DFT results

According to PBEsol, MoPtSi (F-43m) has a near-Fermi-level density of states (DOS, window half-width ≈ 0.2 eV) of 1.310 states/eV per atom and an average electron speed at the Fermi level of 2.405 10⁵ m/s.
According to PBE, cesium strontium bromide (Pnma, #62) (+1% biaxial strain in the (001) plane) has an electron effective mass of 0.36 m0.
According to PBE, HfCu (P-6m2, #187) has a density ρ of 11.34 g/cm^3, a ⟨d_NN⟩ of 2.809 Å, a unit-cell edge length a of 3.063 Å, a cell length c of 4.365 Å and an average Hf-site bond length (12 nearest neighbors) of 2.936 Å.
At the PBE+U level, TlMnGe2O6 (C2/c, #15) shows a max. atomic spin moment m_s of 3.960 Bohr magnetons.